Compound & Symmetry & System & Theory & Remark & Result \\
\hline
amorphous InGaZnO4 of low density (5.24 g/cm³) & - & H atom (neighbours Zn at 1.57 Å (which has 2 O), In at 2.26 Å (5 O); nearest O at 2.68 and 2.80 Å) at an O vacancy holding two H (charge 0; as two H on metals; the missing O was bonded to 1 In, 1 Ga and 1 Zn; nearest metals Ga at 1.7 Å, Zn at 1.8 Å, In at 2.7 Å, Zn at 2.8 Å and In at 3.5 Å) & HSE06 on r2SCAN geometries & such values missed their lab check, which had only other elements; a learned potential made the glass & quadrupole coupling C_Q of ²H 0.076 MHz; field-gradient asymmetry η 0.09 \\
MoOCl$_{4}$(a) + Si(a) → MoOCl$_{3}$(a) + SiCl(a) on tetragonal MoSi$_{2}$(112) (Si-terminated) & - & - & harmonic transition-state theory on optB88-vdW//rev-vdW-DF2 & the same calculation in rev-vdW-DF2 missed its lab check on barriers; the surface itself rearranges & log10 of the forward rate constant in s⁻¹ (200 °C, per site at unit coverages) 6.0; log10 of the forward rate constant in s⁻¹ (300 °C, per site at unit coverages) 7.2; log10 of the forward rate constant in s⁻¹ (400 °C, per site at unit coverages) 8.0; log10 of the backward rate constant in s⁻¹ (300 °C, per site at unit coverages) 1.7 \\
2H-MoS2 & P63/mmc & Ru on Mo's site, with the pure elements as reservoirs & rev-vdW-DF2 with HSE06 band edges & not checked against measurements & formation energy with Fermi level in mid gap 2.97 eV; most stable charge with Fermi level in mid gap 0.00 e \\
the reaction Mo(N(CH3)2)2* → Mo(CH3NCH2)(N(CH3)2)* + H* on Mo(110) & - & - & optB88-vdW//rev-vdW-DF2 & the same calculation in rev-vdW-DF2 missed its lab check & activation barrier from the adsorbed reactant 0.95 eV \\
gaseous NiMe2 & - & name: dimethylnickel & r2SCAN-D4//ωB97X-D3(BJ) & not checked against measurements & anion vertical detachment energy 1.69 eV \\
one Ru atom on free-standing graphene with a six-atom hole (one ring) whose 6 rim atoms are replaced by N & - & - & r2SCAN+rVV10 & this method missed its lab check & binding energy (at its deepest site, against the free atom, positive if bound) 4.69 eV; energy relative to bulk Ru (at its deepest site) 1.98 eV; energy relative to an adatom on the pristine sheet (at its deepest site) -3.25 eV \\
Ru interstitial in a-AlN & - & -1 charge state, Fermi level at the middle of the gap, averaged over supercells using the most stable site in each & PBEsol on r2SCAN geometries & not checked against measurements; a learned potential made the glass & solution energy (against bulk Ru) 3.35 eV; solution energy (against a free Ru atom) -4.42 eV \\
the aqueous half-reaction [Ru(CH3N5)(OH)(H2O)4]²⁺ + e⁻ ⇌ [Ru(CH2N5)(H2O)5]⁺ & - & ligand, in any protonation state: 5-aminotetrazolate & r2SCAN-D4/SMD//B3LYP-D4 with 12 explicit outer waters & the method's mean absolute error on like measurements is 0.30 V & standard reduction potential vs SHE -0.21 V \\
clean Co(0001) & - & surface Co atom (bonded to 9 Co, and to Mg of the adsorbate; level with the adsorbate-free surface's top heavy atom; one of 3 alike) beside reacted MgCp2 (split into C5H5Mg (on Co) and C5H5 (on Co)), coverage = 1.19/nm2 & PBEsol ΔSCF on r2SCAN+rVV10 geometries & its lab check passed, but had no case like this; other products may be lower; about the mean of a spin-split line & core-level Co 2p3/2 binding-energy shift (relative to the substrate's own line) -0.13 eV \\
isolated neutral Co–Cs atom pair & - & lowest electronic state found, unrestricted calculation & scalar-relativistic Hartree-Fock & unlike r2SCAN's & net number of unpaired spins (2.4 Å apart) 4 \\
amorphous SiBCN with 8% H (modelled as Si28B24N54C8H10) & - & reaction Si-C + H2 → Si-H + H-C of one molecule with one Si-C bond, at one 1.82 Å bond picked for a low transition state, with the attacked Si bonded to 3 N and 1 C, and the leaving C to 1 B and 2 Si at angles of 106° and 133° to the bond, at the transition state & r2SCAN+rVV10 & the glass is a bond-switching model; other bonds change too; the attacked bond doesn't fully break & Bader charge of the attacked Si 3.04 e; Bader charge of the leaving C -2.39 e; Bader charge of the molecule's attacking H -0.49 e; Bader charge of the transferred H 0.20 e \\
diamond-cubic Ge & Fd-3m & Cd on Ge's site, charge -2 & PBEsol & - & distance from Cd to Ge (the 4 nearest Ge) 2.50 Å \\
BPSG with an atomic ratio B:P:Si = 3:2:14 (modeled as Si$_{28}$B$_{6}$P$_{4}$O$_{75}$) & - & one NH3 molecule & rev-vdW-DF2 on r2SCAN+rVV10 geometries & not checked against measurements; the glass is a bond-switching model; in some cells a structure isn't fully relaxed & solution energy at the lowest site (from the free gas, negative if bound, median over 5 cells) -0.99 eV \\
gaseous WO2F⁻ & - & anion of: fluorodioxotungsten & ωB97M-V//ωB97X-D3(BJ) & - & ground-state spin multiplicity 1 \\
gas-phase abstraction Ru(chd)(CO)3 + H → Ru(cyclo[CH2CHCHCHCHCH])(CO)3 + H2 & - & chd: 1,3-cyclohexadiene & PW6B95-D3(BJ)//ωB97X-D3(BJ) & the same calculation in ωB97M-V missed its lab check on activation energies & activation enthalpy at 298 K (from separated reactants, doublet path) 3.6 kJ/mol \\
a-SiO$_{2}$ with an OH site density of 4.1 sites/nm² & - & reaction O-H* + MoO2Cl2 → O-MoO2Cl* + HCl at a full inhibitor layer of 1,2,4-triazole (bound by triazole + OH* → C2H2N3* + H2O; 3.4 per nm²), slab cell with a surface area of 1.45 nm² & r2SCAN+rVV10 & not checked against measurements; one patch of a glass that a learned potential made; the slab has a lower form & transition-state energy (relative to the separated reactants) 1.42 eV; activation barrier (from the adsorbed state) 2.51 eV; reaction energy (from the separated reactants to the adsorbed products) 1.08 eV; reaction energy (from the separated reactants to the separated products) 0.76 eV \\